Calculated properties

At the r2SCAN meta-GGA level, Gd₂SiO₅ (gadolinium orthosilicate) (space group C2/c) shows a ρ_calc of 6.32 g/cm3, a ΔE vs. competing phases of -40 meV atom⁻¹ and a cohesive energy of 6.94 eV/atom. In the lab, Gd2SiO5 (P21/c) shows a density of 6.71 g/cm³ (298 K, Ce-activated). According to r2SCAN meta-GGA, the (11-2) surface of Li4Sr3Si2N6 (space group C2/m) has an ionization potential of 2.59 eV.